Computed values

Calculations on chd adsorbed on Mo(110) precovered with 10.7 H per nm² (1.12 nm² cell, chd: 1,3-cyclohexadiene) with rev-vdW-DF2 yield a nearest surface Mo distance from adsorbate C of 2.20 Å, a nearest surface Mo distance from adsorbate H of 2.14 Å and a longest C–C bond in the adsorbed species of 1.54 Å.